* ordered GdPd2Si0.5Ge1.5 (#38): GGA-PBEsol enthalpy of mixing ΔH_mix from the I4/mmm end members GdPd2Si2 and GdPd2Ge2 -1.428 meV/atom, polycrystalline Poisson's ratio ν (Hill average) 0.344, vL (polycrystal) 4.478 km s⁻¹, S-wave velocity of the polycrystalline material 2.186 km s⁻¹, θD^el 280.6 K